Simulation summary

Within transition-state theory on HSE06-D3(BJ)//r²SCAN+rVV10, the reaction O-H* + HfCp(OMe)3 → O-Hf(OMe)3* + CpH (HfCp(OMe)3 = (cyclopentadienyl)trimethoxohafnium) at a full inhibitor layer of butanethiol (bound by BuSH + OH* → C4H9S* + H2O; 3.3 per nm²) on amorphous HfO2 with 6.7×10¹⁴ OH/cm² (1.19 nm² periodic slab, gas held at 10 Pa) (remark: not checked against measurements; one patch of a glass that a learned potential made; with estimated vibrations) is found to have a lg(k/s⁻¹) for the reaction starting from the adsorbed state, 250 °C of -6.3.

Within transition-state theory on optB88-vdW//r²SCAN+rVV10, the reaction ZnEt2 → ZnEt* + Et* (ZnEt2 = diethylzinc) at a full inhibitor layer of butanethiol (bound by BuSH → C4H9S* + ½ H2; 5.6 per nm²), less one molecule per cell, on bare TiN(100) slab (1.78 nm² periodic slab, gas held at 10 Pa) (remark: not checked against measurements; from a constrained structure, not a true saddle; other bonds change too; the inhibitors move aside, over an unknown barrier; the reference layer relaxed to a lower form; the top may be a constrained point on the way into the layer; with estimated vibrations) is found to have a lg(k/s⁻¹) for the reaction starting from the adsorbed state, 250 °C of 3.0.

The reaction [C5H14NSi]* + Al(iBu)3 → iBu* + [C5H14NSi]Al(iBu)2* (Al(iBu)3 = triisobutylaluminium) at a full inhibitor layer of (dimethylamino)trimethylsilane (bound by SiMe3(NMe2) → SiC5H14N* + ½ H2; 2.0 per nm²) on bare (110) face of tungsten (1.48 nm² periodic slab, gas held at 10 Pa) was studied in transition-state theory on rev-vdW-DF2//r²SCAN+rVV10 (remark: not checked against measurements; with estimated vibrations), where its lg(k/s⁻¹) for the reaction starting from the adsorbed state, 250 °C equals -13.5.

Within transition-state theory on optB88-vdW//r²SCAN+rVV10, the reaction SiMe3(NMe2) → SiMe3* + NMe2* (opening one of the surface's Si-O bonds; SiMe3(NMe2) = (dimethylamino)trimethylsilane) on (101) face of α-cristobalite (SiO2) bearing 4.9 OCH3 groups per square nanometer (1.63 nm² periodic slab, gas held at 10 Pa) (remark: r2SCAN+rVV10 missed its lab check on sticking probabilities; a higher saddle may lie on the way; a lower, reacted state exists; an unconfirmed saddle; from a constrained structure, not a true saddle; with estimated vibrations) is found to have a lg(k/s⁻¹) for the reaction starting from the adsorbed state, 250 °C of -21.4.

The reaction [C4H9N]H* + RuO4 → [C4H9N]ORuO2(OH)* at a full inhibitor layer of butylamine (bound by BuNH2 → C4H10N* + ½ H2; 6.1 per nm²) on bare Cu(111) (1.48 nm² cell, gas at 10 Pa) was studied in transition-state theory on rev-vdW-DF2//r²SCAN+rVV10 (remark: not checked against measurements; an unconfirmed saddle; the adsorbed precursor is ionized, so this holds only at about one per cell; with estimated vibrations), where its lg(k/s⁻¹) for the reaction starting from the adsorbed state, 250 °C equals 0.3.